First-principles data

Mg2Ni2Ga3 in C2/m | r²SCAN | first-neighbor distance r(Ni–Ga) 2.37 angstrom | first-neighbor distance r(Mg–Ni) 2.59 angstrom
Cs3AcNp2O9 in P-3m1, no. 164 | r²SCAN | first-neighbor distance r(Np–O) 2.02 angstrom | first-neighbor distance r(Ac–O) 2.52 angstrom | first-neighbor distance r(Cs–O) 3.12 angstrom
V3O4F2 in P-1, no. 2 | r2SCAN+U | first-neighbor distance r(V–O) 1.73 angstrom | first-neighbor distance r(V–F) 2.04 angstrom
K3Mg2SnCl9 in P-3m1 | r2SCAN+rVV10 | first-neighbor distance r(Mg–Cl) 2.45 angstrom | first-neighbor distance r(Sn–Cl) 2.75 angstrom | first-neighbor distance r(K–Cl) 3.39 angstrom